Simulation summary

## amorphous SiO2 with 4.1 OH per nm², reaction O-H* + HfCl4 → O-HfCl3* + HCl at a full inhibitor layer of bis(dimethylamino)dimethylsilane (bound by SiMe2(NMe2)2 + H* → SiC4H12N* + C2H7N; 2.1 per nm²), less one molecule per cell,, 1.45 nm² cell, gas at 10 Pa
transition-state theory on optB88-vdW//r2SCAN+rVV10 results
remark: not checked against measurements; an unconfirmed saddle; one patch of a glass that a learned potential made; the reference layer relaxed to a lower form; the slab has a lower form; with estimated vibrations
log10 of the net rate per site in s⁻¹ at 150 °C, ignoring competing reactions: 4.1
log10 of the net rate per site in s⁻¹ at 250 °C, ignoring competing reactions: 3.7
log10 of the net rate per site in s⁻¹ at 350 °C, ignoring competing reactions: 3.0